Simulation summary

r2SCAN run on Mg1 O2 S4 V2 (Cm) finished: highest zone-centre vibration of the computed cell = 800.5 cm⁻¹